Calculated properties

PBEsol predicts that a neutral Si vacancy (site 7 of 8) in TiPt4Pd3Si8 (space group Pm) (32-atom cell, from the pure elements) has a defect formation energy of 1.5 eV.